Simulation summary

[MACE-MPA-0 (machine-learned potential)] rhombohedral Ti₂V₂CN₃ (R3̄m), (112̄0) slab, thickness t = 4.4 Å: surface energy = 2.43 J/m²
[WC] NaAlP₂Se₆, Al_{Na}× center in a sheet, supercell of 40 atoms: electron affinity = 4.07 eV
[HSE06] CoPt2Cu (P4/mmm), (110) surface, 3.8 Å film (remark: doubtful: the cells may be in different spin or electronic states, so their differences needn't come from the stated change): density of states within about 0.2 eV of the Fermi level = 0.326 states/eV per atom, spin polarisation near the Fermi level = -12.17 %, largest spin moment on one atom = 2.520 μB
[HSE06] tetragonal Y₄Au₃Zn (P4/mmm), (110) slab, thickness t = 12.6 Å: calculated band gap = 0.00 eV
[r²SCAN+rVV10] CdNiF4 (Cmmm), (010) surface, 10.4 Å film (remark: doubtful: it includes the strain energy of another functional's geometry): surface energy = 0.70 J/m²
[HSE06] Ba2SeH2 (I4/mmm): volume = 24.2 Å³ per atom
[r2SCAN] cubic GaMg₃ (Pm3̄m): lattice constant a = 4.303 Å, density = 2.973 g/cm³, mean distance to the nearest neighbour = 3.043 Å, mean distance from Mg to its 12 nearest neighbours = 3.043 Å
[LDA] Mg2PN3 (Cmc21), Ni substituting for P, 1 in 6: net spin moment of the cell = 1 μB, largest spin moment on one atom = 0.470 μB
[r²SCAN+D3(BJ)] monoclinic K₃BP₂ (C2/c): calculated band gap = 2.07 eV
[HSE06+D3(BJ)] In3Ga3S2Se4 (P3m1), As substituting for Se (site 1 of 4), 1 in 12: calculated widest gap near the Fermi level = 1.202 eV, calculated gap between filled and empty levels = 0.000 eV
[r²SCAN+rVV10] rhombohedral Mo₃Co₃Al₂ (R32), (101̄0) slab, thickness t = 10.0 Å: work function = 4.64 eV
[LDA] tetragonal YCuSi (P4/nmm), In_{Si} center, substituted fraction x = 1/8: density of states within about 0.4 eV of the Fermi level = 0.435 states/eV per atom
[PET-OMat-S (machine-learned potential)] monoclinic Ta₁₀W (C2/m), (001) slab, thickness t = 12.3 Å: surface energy = 2.57 J/m²
[rVV10] ZrSnS2Se2 (Pmn21), sheet, 3 layers: mean distance to the nearest neighbour = 2.590 Å, height between the outermost atoms = 15.29 Å, mean spacing of the layers = 6.021 Å
[HISS] rhombohedral Fe₂CoNi (R3m), (112̄0) slab, thickness t = 7.4 Å (remark: doubtful: it includes the strain energy of another functional's geometry): surface energy = 1.35 J/m²
[r²SCAN+D3(BJ)] 1T-TiSSe: density of states within about 0.2 eV of the Fermi level = 0.165 states/eV per atom, mean Fermi velocity = 2.826 10⁵ m/s
[PBEsol] B2 NiAl (Pm-3m), W substituting for Al, 1 in 16: density of states within about 0.4 eV of the Fermi level = 0.531 states/eV per atom
[LDA] Ga3Al2As5 (I-4m2), (100) surface, 4.0 Å film: calculated band gap = 1.70 eV [experiment: Al0.40Ga0.60As (alloy, F-43m): band gap 1.92 eV (film, 296 K, band-edge photoluminescence peak energy, composition by AES)]
[HSE06] rhombohedral Ga₄BP₄Sb (R3m), (112̄0) slab, thickness t = 5.7 Å (remark: doubtful: it includes the strain energy of another functional's geometry): surface energy = 0.47 J/m²
[SevenNet-l3i5+D3(BJ) (machine-learned potential)] trigonal HfP₂O₆F₂ (P3̄m1): lowest optical phonon at the zone centre (negative if imaginary) = 45.12 cm⁻¹
[PBEsol] PtPdSi (P4/nmm), In substituting for Si, 1 in 8: density of states within about 0.4 eV of the Fermi level = 0.154 states/eV per atom
[r2SCAN] tetragonal Cr₂Pd₉Sb (P4/mmm), V_{Pd}× center (site 2 of 4), 24-atom cell, chemical potentials of the pure elements: defect formation energy = 1.45 eV
[r2SCAN] chalcopyrite silver indium diselenide (I4̄2d), (110) slab, thickness t = 4.3 Å: ionization potential = 6.12 eV
[HSE06] YCuP, film, in (112̄0) orientation,, ≈8-Å-thick layer with the outermost Cu substituted by Au, indices in the ordered crystal's lattice basis: calculated band gap = 0.00 eV